First-principles data

Calculations on monoclinic Ta3W2C5 (No. 12) (in the Ta3Nb2C5 lattice) with r2SCAN yield a mean distance to the nearest neighbour of 2.177 Å and a mean distance from the W site to its 6 nearest neighbours of 2.245 Å.
Calculations on orthorhombic PdNiSi2 (No. 31) (ε_biax = -2% in the (100) plane) with vdW-DF-C09 yield a density of states within about 0.2 eV of the Fermi level of 0.242 states/eV per atom.
With AM05, we obtain for tetragonal Cs2ClBr (No. 99) (remark: doubtful) a hole mass (harmonic mean over directions) of 1.880 m_e.
Calculations on Au2Cu2In3Sn (Pmm2) (-0.5% biaxial strain in the (001) plane) with PW91 yield a density of states within about 0.2 eV of the Fermi level of 0.328 states/eV per atom.
With optB88-vdW, we obtain for monoclinic HfTiSi2 (No. 11) (uniaxial strain ε = -1.6% along [100]) a density of states within about 0.2 eV of the Fermi level of 0.278 states/eV per atom.
Calculations on tetragonal Ta2O5 (tantalum pentoxide) (No. 139) with HSE06@PBE yield a calculated band gap of 3.47 eV. Measurements on Ta2O5 (phase not stated) find a band gap of 4.2 eV (300 K).
With PBEsol, we obtain for tetragonal La2FeAlO6 (No. 123) (20 GPa) a lattice constant a of 3.669 Å, a lattice constant c of 7.390 Å, a density of 7.620 g/cm³, a mean distance to the nearest neighbour of 1.986 Å, a shortest distance from Al to its first shell of neighbours of 1.831 Å and a longest distance from Al to its first shell of neighbours of 1.835 Å.
With AM05, we obtain for orthorhombic PbSrSn2Se6 (No. 44) a density of states within about 0.2 eV of the Fermi level of 0.324 states/eV per atom.
Calculations on Bi2Te3 (R-3m) (-1.5% biaxial strain in the (0001) plane) with PBE+D3(BJ) yield a mean electron effective mass of 0.09 electron masses. In the lab, unstrained Bi2Te3 (tetradymite, R-3m) shows an electron mass of 0.58 m_e (density-of-states).
With PBEsol, we obtain for tetragonal TlGaSeTe (No. 99) (8 GPa) a lattice constant a of 3.382 Å, a lattice constant c of 7.524 Å, a density of 9.274 g/cm³, a mean distance to the nearest neighbour of 2.919 Å, a shortest distance from Se to its first shell of neighbours of 2.723 Å and a longest distance from Se to its first shell of neighbours of 2.723 Å.
Calculations on monoclinic Ba2BiTaO6 with r2SCAN+D3(BJ)-ATM yield a formation energy of -2.81 eV per atom.
With PBE+U, we obtain for orthorhombic Sr3Mg2Eu2P6 (No. 55) a formation energy of -0.90 eV per atom.